Simulation summary

PBE+D3 predicts that Sn substituting for Al (Sn<sub>Al</sub>) in ZnAl (No. 187) (sublattice concentration 1/18) (remark: doubtful) has a D(E) averaged from about 0.4 eV below to about 0.4 eV above E<sub>F</sub> of 0.317 states/eV per atom.

revPBE+D3(BJ) gives P substituting for Te (P<sub>Te</sub>) in Sn<sub>2</sub>S<sub>3</sub>Te (No. 156) (sublattice concentration 1/4) a D(E) averaged from about 0.4 eV below to about 0.4 eV above E<sub>F</sub> of 0.200 states/eV per atom.

DFT (r2SCAN) gives a neutral Al-on-Ti antisite defect (Al<sub>Ti</sub>) in H-phase AlTi<sub>2</sub>N (32 atoms per supercell) a D(E) averaged from about 0.4 eV below to about 0.4 eV above E<sub>F</sub> of 0.418 states/eV per atom.

DFT (PBEsol) gives C1b CoMnSb a D(E) averaged from about 0.4 eV below to about 0.4 eV above E<sub>F</sub> of 0.639 states/eV per atom and a largest single-site spin moment (m<sub>max</sub>) of 3.364 μB.

DFT (PBEsol) gives As substituting for Si in Li2Si (R-3m) (1 in 8) a D(E) averaged from about 0.4 eV below to about 0.4 eV above E<sub>F</sub> of 0.200 states/eV per atom.

DFT (PBE) gives Cu<sub>3</sub>FeY<sub>6</sub> (No. 174) a D(E) averaged from about 0.4 eV below to about 0.4 eV above E<sub>F</sub> of 1.113 states/eV per atom, a spin polarization ratio near the Fermi energy of -3.86 % and a largest single-site spin moment (m<sub>max</sub>) of 1.595 μB.

optB88-vdW gives TiZrN (No. 65) a D(E) averaged from about 0.4 eV below to about 0.4 eV above E<sub>F</sub> of 0.580 states/eV per atom.

DFT (PBEsol) predicts that PbCdNa<sub>2</sub> (No. 216) has a D(E) averaged from about 0.4 eV below to about 0.4 eV above E<sub>F</sub> of 0.203 states/eV per atom.

DFT (PBEsol) predicts that In substituting for Si (In<sub>Si</sub>) (3-fold site) in Si<sub>2</sub>CGe (No. 31) (with 12.5% indium) has a D(E) averaged from about 0.4 eV below to about 0.4 eV above E<sub>F</sub> of 0.096 states/eV per atom.

DFT (r2SCAN) predicts that ZrTaNb2N4 (P-6m2) has a D(E) averaged from about 0.4 eV below to about 0.4 eV above E<sub>F</sub> of 0.250 states/eV per atom.

DFT (PBE) gives N substituting for O (N<sub>O</sub>) (next to 2 W) in WRuO<sub>5</sub> (No. 38) (with 20% nitrogen) a D(E) averaged from about 0.4 eV below to about 0.4 eV above E<sub>F</sub> of 0.420 states/eV per atom.

r²SCAN+D3(BJ) predicts that Mg2Cu2SnSb (Pmn21) has a D(E) averaged from about 0.4 eV below to about 0.4 eV above E<sub>F</sub> of 0.248 states/eV per atom.

DFT (PBE) predicts that PbSiGe<sub>2</sub> (No. 122) has a D(E) averaged from about 0.4 eV below to about 0.4 eV above E<sub>F</sub> of 0.101 states/eV per atom.

DFT (PBE) gives Zn substituting for Co in C15 TaCo2 (Fd-3m) (1 in 16) a D(E) averaged from about 0.4 eV below to about 0.4 eV above E<sub>F</sub> of 1.389 states/eV per atom, a spin polarization ratio near the Fermi energy of -6.08 % and a largest single-site spin moment (m<sub>max</sub>) of 0.204 μB.

r²SCAN+D3(BJ) predicts that neutral interstitial Te (Te<sub>i</sub>) in Hf<sub>2</sub>SSe<sub>2</sub>Te (No. 156) (24 atoms per supercell) (remark: doubtful) has a D(E) averaged from about 0.4 eV below to about 0.4 eV above E<sub>F</sub> of 0.091 states/eV per atom.

DFT (PBEsol) predicts that Mo<sub>2</sub>W<sub>2</sub>NbC<sub>5</sub> (No. 156) has a D(E) averaged from about 0.4 eV below to about 0.4 eV above E<sub>F</sub> of 0.312 states/eV per atom.

DFT (PBEsol) gives WVSi (No. 189) a D(E) averaged from about 0.4 eV below to about 0.4 eV above E<sub>F</sub> of 0.598 states/eV per atom.

SCAN predicts that C16 CuAl<sub>2</sub> has a D(E) averaged from about 0.4 eV below to about 0.4 eV above E<sub>F</sub> of 0.333 states/eV per atom.

WC predicts that body-centered cubic Au has a D(E) averaged from about 0.4 eV below to about 0.4 eV above E<sub>F</sub> of 0.287 states/eV per atom.

DFT (PBE) gives F substituting for O (F<sub>O</sub>) (next to 1 Nb and 1 Ti) in NbTiPb<sub>2</sub>O<sub>6</sub> (No. 123) (sublattice concentration 1/18) a D(E) averaged from about 0.4 eV below to about 0.4 eV above E<sub>F</sub> of 0.316 states/eV per atom.

r²SCAN+rVV10 gives Sb substituting for Nb (next to 4 S and 2 Se) in NbWSSe3 (Pmm2) (1 in 4) (remark: doubtful: the cells may differ in a second way, such as a distortion that only some of them made, so their differences needn't come from the stated change) a D(E) averaged from about 0.4 eV below to about 0.4 eV above E<sub>F</sub> of 0.347 states/eV per atom.

r²SCAN+rVV10 predicts that TaTiSi<sub>4</sub> (No. 38) has a D(E) averaged from about 0.4 eV below to about 0.4 eV above E<sub>F</sub> of 0.386 states/eV per atom.

DFT (r2SCAN) gives TaBaO<sub>3</sub> (No. 221) a D(E) averaged from about 0.4 eV below to about 0.4 eV above E<sub>F</sub> of 0.232 states/eV per atom and a maximum zone-centre vibrational frequency of the computational cell of 707.9 cm⁻¹.

DFT (r2SCAN) predicts that Al substituting for Si (Al<sub>Si</sub>) in NiSi (No. 59) (sublattice concentration 1/16) has a D(E) averaged from about 0.4 eV below to about 0.4 eV above E<sub>F</sub> of 0.232 states/eV per atom.